First-principles data

r2SCAN + dilute-defect thermodynamics predicts that TiSi2 [Fddd] (0.2 at.% excess Ti, with a the shortest axis and c the longest) (remark: this method missed its lab check on diffusion in compounds) has an effective activation energy at 300 °C of diffusion by the Si vacancy, formation plus migration (along b) of 2.09 eV, an effective activation energy at 300 °C of diffusion by the Ti vacancy, formation plus migration (along b) of 8.00 eV, an effective activation energy at 300 °C of diffusion by the Si interstitial, formation plus migration (along b) of 3.51 eV and an effective activation energy at 300 °C of diffusion by the Ti interstitial, formation plus migration (along b) of 3.33 eV.
RPBE + dilute-defect thermodynamics gives NbSi2 [P6_222] (0.2 at.% excess Nb) (remark: the same calculation in r2SCAN missed its lab check on diffusion in compounds) an effective activation energy at 300 °C of diffusion by the Si vacancy, formation plus migration (in the basal plane) of 1.66 eV and an effective activation energy at 300 °C of diffusion by the Si interstitial, formation plus migration (in the basal plane) of 4.70 eV.
RPBE + dilute-defect thermodynamics predicts that Ti5Si3 [P63/mcm] (0.2 at.% excess Ti) (remark: the same calculation in r2SCAN missed its lab check on diffusion in compounds; a lower path may exist) has an effective activation energy at 300 °C of diffusion by the Si vacancy, formation plus migration (in the basal plane) of 4.93 eV, an effective activation energy at 300 °C of diffusion by the Si antisite-vacancy pair, formation plus migration (in the basal plane) of 10.35 eV, an effective activation energy at 300 °C of diffusion by the Ti antisite-vacancy pair, formation plus migration (in the basal plane) of 3.98 eV, an effective activation energy at 300 °C of diffusion by the Si interstitial, formation plus migration (in the basal plane) of 6.71 eV and an effective activation energy at 300 °C of diffusion by the Ti interstitial, formation plus migration (in the basal plane) of 4.57 eV.
r2SCAN + dilute-defect thermodynamics predicts that ScSi [Cmcm] (0.2 at.% excess Sc) (remark: this method missed its lab check on diffusion in compounds; a lower path may exist) has an effective activation energy at 300 °C of diffusion by the Si vacancy, formation plus migration (along b) of 4.50 eV, an effective activation energy at 300 °C of diffusion by the Si antisite-vacancy pair, formation plus migration (along b) of 11.94 eV, an effective activation energy at 300 °C of diffusion by the divacancy, formation plus migration (along b) of 5.48 eV and an effective activation energy at 300 °C of diffusion by the Si interstitial, formation plus migration (along b) of 6.81 eV.
RPBE + dilute-defect thermodynamics gives Ta2Si [I4/mcm] (0.2 at.% excess Ta) (remark: the same calculation in r2SCAN missed its lab check on diffusion in compounds; a lower path may exist) an effective activation energy at 300 °C of diffusion by the Si vacancy, formation plus migration (in the basal plane) of 6.90 eV, an effective activation energy at 300 °C of diffusion by the Si antisite-vacancy pair, formation plus migration (in the basal plane) of 11.60 eV, an effective activation energy at 300 °C of diffusion by the Ta antisite-vacancy pair, formation plus migration (in the basal plane) of 5.92 eV and an effective activation energy at 300 °C of diffusion by the Si interstitial, formation plus migration (in the basal plane) of 8.98 eV.
r2SCAN + dilute-defect thermodynamics predicts that VSi2 [P6_222] (0.2 at.% excess V) (remark: this method missed its lab check on diffusion in compounds) has an effective activation energy at 300 °C of diffusion by the Si vacancy, formation plus migration (in the basal plane) of 2.09 eV and an effective activation energy at 300 °C of diffusion by the Si interstitial, formation plus migration (in the basal plane) of 6.10 eV.
RPBE + dilute-defect thermodynamics predicts that Ni2Si [Pnma] (0.2 at.% excess Si) (remark: the same calculation in r2SCAN missed its lab check on diffusion in compounds; a lower path may exist) has an effective activation energy at 300 °C of diffusion by the Si vacancy, formation plus migration (along c) of 4.59 eV, an effective activation energy at 300 °C of diffusion by the Ni antisite-vacancy pair, formation plus migration (along c) of 7.69 eV and an effective activation energy at 300 °C of diffusion by the divacancy, formation plus migration (along c) of 3.28 eV.
PBEsol + dilute-defect thermodynamics predicts that LaSi2 [I41/amd] (0.2 at.% excess La) (remark: the same calculation in r2SCAN missed its lab check on diffusion in compounds) has an effective activation energy at 300 °C of diffusion by the Si vacancy, formation plus migration (along c) of 0.35 eV and an effective activation energy at 300 °C of diffusion by the La antisite-vacancy pair, formation plus migration (along c) of 3.12 eV.